Calculated properties

Compound  Symmetry  System  Method  Result
tetragonal BeSe2Zn  No. 115  -1% uniaxial strain along [001]  PBEsol on HSE06 bands with spin–orbit coupling  directionally averaged electron mobility at 300 K 259.2 cm²/(V s); μ_n (∥ stress, 300 K) 143.9 cm²/(V s); average electron mobility perpendicular to the stress at 300 K 316.8 cm²/(V s); μ_p at 300 K (isotropic average) 120.9 cm²/(V s); 300 K mobility of holes in the loading direction 98.94 cm²/(V s); average hole mobility perpendicular to the stress at 300 K 131.9 cm²/(V s)
tetragonal Al2AsGaP2  No. 119  +3% biaxial strain in the (001) plane  PBEsol on HSE06 bands with spin–orbit coupling  directionally averaged electron mobility at 300 K 329.3 cm²/(V s); μ_n (∥ strain plane, avg., 300 K) 447.2 cm²/(V s); electron mobility μ_e normal to the strain plane at 300 K 93.45 cm²/(V s); μ_p at 300 K (isotropic average) 391.6 cm²/(V s); average μ_h in the strain plane at 300 K 317.9 cm²/(V s); mobility of holes along the normal to the strained plane at T = 300 K 538.9 cm²/(V s)